{"formula": "KY3Hf4Sb2Te2O24", "sg": "P-3", "xc": "HSE06", "calculated lowest direct bandgap [eV]": 5.16}
{"formula": "In6MoO12", "sg": "R-3", "xc": "HSE06", "calculated lowest direct bandgap [eV]": 3.72}
{"formula": "K2Zn3H8", "sg": "P4bm", "xc": "HSE06", "calculated lowest direct bandgap [eV]": 3.80}
{"formula": "PuCl5", "sg": "C2/c", "xc": "HSE06", "calculated lowest direct bandgap [eV]": 2.03, "calculated electronic band gap Eg with SOC included [eV]": 2.03}
{"formula": "Ag2GeO3", "sg": "I4/m", "xc": "HSE06", "calculated lowest direct bandgap [eV]": 1.71}
{"formula": "TaSb3O10", "sg": "P1", "xc": "HSE06", "calculated lowest direct bandgap [eV]": 3.43}
{"formula": "NaLiO", "sg": "Pnma", "xc": "HSE06", "calculated lowest direct bandgap [eV]": 5.43}
{"formula": "ZnHfTiO5", "sg": "Pmma", "xc": "HSE06", "calculated lowest direct bandgap [eV]": 4.26}